Calculated properties

Crystal	Symmetry	Method	Result
Ba2Ta2Se2OF2	I4/mmm	GAM	average volume per atom 20.1 Å^3/atom
PdZn3N	Pm-3m	HSE12s+SOC	average volume per atom 13.6 Å^3/atom
ordered SrMg0.5Zn0.5	P4mm	DFT-HSE06	B_0 19 GPa
tantalum phosphide	I41md	revTPSS	average volume per atom 15.5 Å^3/atom